First-principles data

* Nb8Ru3Zn (space group P4/mmm): BEEF-vdW calculated band gap 0.00 eV